Simulation summary

Ba₃HfTi₂O₉ [Pmm2] (-1.2% biaxial strain parallel to (100)) was studied in GGA-PBE, where its average electron effective mass equals 0.84 m_e.
Within HSE06@PBE, Sn₂Ge₂SeTe₃ [Cm] (+1.6% strain along [001], no Poisson relaxation) is found to have a calculated Eg (direct) of 0.732 eV.
A sheet of NiPS3 was studied in GGA-PBEsol (remark: doubtful), where its vacuum work function equals 5.1 eV.
Zn₂SnGeO₆ [R3] was studied in revPBE, where its hole eff. mass (directional harmonic avg.) equals 2.732 m_e.
Within GGA-PBEsol, Zr₂N₂O [I4/mmm] (at p = 4.5 GPa) is found to have a cell volume per atom of 17 Å³/atom.
Within r²SCAN, InScAl₂N₄ [P3m1] is found to have a hole eff. mass (directional harmonic avg.) of 0.768 m_e.
BiAlSb₂Te₆ [R3m] was studied in r²SCAN+D3(BJ), where its a-axis length equals 4.224 angstrom, its c-axis lattice parameter equals 61.74 angstrom, its theoretical density equals 6.502 g/cm³, its mean distance to the closest neighbouring atom equals 2.967 angstrom, its shortest Al–neighbor distance in the first coordination shell equals 2.773 angstrom and its longest Al bond length in the first coordination shell equals 2.990 angstrom.
Within PET-OMAD-S+D3(BJ) (machine-learned potential), InGaSSe [P6̄m2] is found to have a lowest q = 0 optical phonon frequency ν_opt (minus sign if imaginary) of 24.82 cm-1.
Pb₂CGe [R3m] was studied in GGA-PBE, where its bulk modulus B0 equals 47 GPa.
alpha-Ti was studied in GGA-PBEsol, where its ρλ figure of merit for basal-plane transport equals 12.36 10⁻¹⁶ Ω m² and its ρλ figure of merit for c-axis transport equals 9.832 10⁻¹⁶ Ω m².
Within r²SCAN, NaBiZr₂O₆ [R3] is found to have an a-axis length of 5.731 angstrom, a c-axis lattice parameter of 14.41 angstrom, a theoretical density of 6.205 g/cm³, a mean distance to the closest neighbouring atom of 2.116 angstrom, a shortest Zr–neighbor distance in the first coordination shell of 2.026 angstrom and a longest Zr bond length in the first coordination shell of 2.210 angstrom.
GeSi₂N₄ [Cc] (-0.75% biaxial strain parallel to (001)) was studied in mBJ, where its calculated Eg (direct) equals 4.861 eV.